Task: estimate the GW (G0W0@r2SCAN) result for YCuW2O8 in No. 2.
Answer: calculated band gap 2.52 eV

Task: estimate the DFT-r2SCAN result for Sc4PN2 in Cmcm.
Answer: field gradient's asymmetry (P) 0.44 and field gradient's asymmetry (N) 0.31